First-principles data

Ga$_3$NPSb in P3m1 / PBEsol / C$_{44}$ 30.65 GPa / direction-averaged Drude plasma frequency 2.691 eV / Drude plasma frequency for light polarized in the basal plane 3.149 eV / Drude plasma frequency for light polarized along c 1.375 eV / ⟨ρλ⟩ (orientational average) 48.81 10⁻¹⁶ Ω m² / in-plane ρλ product 37.59 10⁻¹⁶ Ω m²
Hg$_6$S$_3$SeTe$_2$ in P3m1 / PBEsol / C$_{44}$ 12.11 GPa / isotropic Poisson ratio (VRH) 0.370 / longitudinal acoustic velocity (polycrystalline average) 2.961 km/s / polycrystalline shear wave velocity 1.347 km/s / θ$_D$ from the mean sound velocity 147.4 K
HfZr2TiN4 in P-6m2 / PET-MAD-S 1.6 (machine-learned potential) / C$_{44}$ 146.1 GPa / isotropic Poisson ratio (VRH) 0.203 / longitudinal acoustic velocity (polycrystalline average) 7.390 km/s / polycrystalline shear wave velocity 4.513 km/s / θ$_D$ from the mean sound velocity 661.5 K
Ca$_2$Mg$_3$Zn in R$\bar{3}$m / PET-OMAD-S (machine-learned potential) / C$_{44}$ 17.78 GPa / isotropic Poisson ratio (VRH) 0.255 / longitudinal acoustic velocity (polycrystalline average) 4.814 km/s / polycrystalline shear wave velocity 2.760 km/s / θ$_D$ from the mean sound velocity 311.0 K
Mo$_2$NbIr in P4$_2$/mmc / SevenNet-l3i5 (machine-learned potential) / C$_{44}$ 57.53 GPa / isotropic Poisson ratio (VRH) 0.366 / longitudinal acoustic velocity (polycrystalline average) 5.480 km/s / polycrystalline shear wave velocity 2.518 km/s / θ$_D$ from the mean sound velocity 334.0 K
IrPtCu$_2$ in P4mm / PET-OMat-S (machine-learned potential) / C$_{44}$ 109.3 GPa / isotropic Poisson ratio (VRH) 0.314 / longitudinal acoustic velocity (polycrystalline average) 4.477 km/s / polycrystalline shear wave velocity 2.330 km/s / θ$_D$ from the mean sound velocity 325.8 K
Nb$_3$W$_2$V in P4/mmm / SevenNet-0 (machine-learned potential) / C$_{44}$ 23.20 GPa / isotropic Poisson ratio (VRH) 0.431 / longitudinal acoustic velocity (polycrystalline average) 4.819 km/s / polycrystalline shear wave velocity 1.675 km/s / θ$_D$ from the mean sound velocity 222.0 K
Cd5Hg3S8 in P3m1 / PET-MAD-S 1.6+D3(BJ) (machine-learned potential) / C$_{44}$ 10.45 GPa / isotropic Poisson ratio (VRH) 0.400 / longitudinal acoustic velocity (polycrystalline average) 3.660 km/s / polycrystalline shear wave velocity 1.494 km/s / θ$_D$ from the mean sound velocity 171.6 K
CdIn$_2$SnAs$_4$ in I$\bar{4}$2m / PET-MAD-S 1.6 (machine-learned potential) / C$_{44}$ 31.25 GPa / isotropic Poisson ratio (VRH) 0.318 / longitudinal acoustic velocity (polycrystalline average) 3.871 km/s / polycrystalline shear wave velocity 2.000 km/s / θ$_D$ from the mean sound velocity 218.6 K
In$_3$GaSb$_4$ in P$\bar{4}$m2 / vdW-DF2 / C$_{44}$ 19.97 GPa / isotropic Poisson ratio (VRH) 0.269 / Vickers hardness (empirical model) 2.375 GPa / longitudinal acoustic velocity (polycrystalline average) 3.190 km/s / polycrystalline shear wave velocity 1.794 km/s / θ$_D$ from the mean sound velocity 176.3 K
SrLaAg$_2$Sn$_2$ in P$\bar{3}$m1 / SevenNet-l3i5 (machine-learned potential) / C$_{44}$ 15.53 GPa / isotropic Poisson ratio (VRH) 0.321 / longitudinal acoustic velocity (polycrystalline average) 3.247 km/s / polycrystalline shear wave velocity 1.666 km/s / θ$_D$ from the mean sound velocity 182.5 K
MgYZn$_2$In in I$\bar{4}$m2 / PET-OMat-S (machine-learned potential) / C$_{44}$ 34.07 GPa / isotropic Poisson ratio (VRH) 0.372 / longitudinal acoustic velocity (polycrystalline average) 3.812 km/s / polycrystalline shear wave velocity 1.719 km/s / θ$_D$ from the mean sound velocity 208.3 K